Computed values

Task: estimate the r2SCAN+rVV10 result for the etch step *Sr + *OH + HCl(g) → *Sr-Cl + H2O(g) (HCl turning OH into H2O, with its Cl going to Sr; once the site has reacted with 1 HCl) on (001)-oriented tetragonal SrTiO3 with a clean SrO-terminated surface (lateral cell area of 1.21 nm²) (remark: the saddle covers only a later part of the step).
Answer: Sr-Cl distance at the transition state (a bond that the reaction forms) 3.11 Å, O-H distance at the transition state (a bond that the reaction forms) 2.05 Å, Cl-H distance at the transition state (a bond that the reaction breaks) 1.31 Å, O-Ti distance at the transition state (a bond that the reaction breaks) 2.30 Å, O-Sr distance at the transition state (a bond that the reaction breaks, shorter of two) 2.57 Å and O-Sr distance at the transition state (a bond that the reaction breaks, longer of two) 2.57 Å